Computed values

r2SCAN+U run on Ca2MnWO6 [P21/c, monoclinic] finished: elastic tensor component C11 = 232 GPa, elastic tensor component C12 = 102 GPa, elastic tensor component C13 = 95.6 GPa, elastic tensor component C22 = 247 GPa, elastic tensor component C23 = 104 GPa, elastic tensor component C33 = 223 GPa
r2SCAN+rVV10 run on Ba6Pd2Cu [C2/m, monoclinic] finished: elastic tensor component C11 = 17.1 GPa, elastic tensor component C12 = 10.6 GPa, elastic tensor component C13 = 9.3 GPa, elastic tensor component C22 = 26.3 GPa, elastic tensor component C23 = 8.2 GPa, elastic tensor component C33 = 20.8 GPa
r²SCAN run on Sr3In2Sn3 [Cmcm, orthorhombic] finished: elastic tensor component C11 = 61.2 GPa, elastic tensor component C12 = 34.0 GPa, elastic tensor component C13 = 23.0 GPa, elastic tensor component C22 = 50.2 GPa, elastic tensor component C23 = 14.8 GPa, elastic tensor component C33 = 76.5 GPa
r2SCAN+rVV10 run on Na3ErCl6 [P21/c, monoclinic] finished: elastic tensor component C11 = 35.9 GPa, elastic tensor component C12 = 19.9 GPa, elastic tensor component C13 = 14.6 GPa, elastic tensor component C22 = 54.2 GPa, elastic tensor component C23 = 16.5 GPa, elastic tensor component C33 = 42.7 GPa
r²SCAN run on CsC4O2N2H3S [C2/m, monoclinic] finished: elastic tensor component C46 = -3.9 GPa
r²SCAN run on BaLaON [R3m] finished: elastic tensor component C11 = 149 GPa, elastic tensor component C12 = 77.4 GPa, elastic tensor component C13 = 57.7 GPa, elastic tensor component C33 = 159 GPa, elastic tensor component C44 = 15.6 GPa, elastic tensor component C14 = -20.0 GPa
r²SCAN run on MgGaAlO4 [Imma, orthorhombic] finished: elastic tensor component C44 = 155 GPa, elastic tensor component C55 = 145 GPa, elastic tensor component C66 = 76.4 GPa
r²SCAN run on brownmillerite Sr2ScGaO5 finished: elastic tensor component C11 = 191 GPa, elastic tensor component C12 = 85.8 GPa, elastic tensor component C13 = 67.5 GPa, elastic tensor component C22 = 226 GPa, elastic tensor component C23 = 80.9 GPa, elastic tensor component C33 = 223 GPa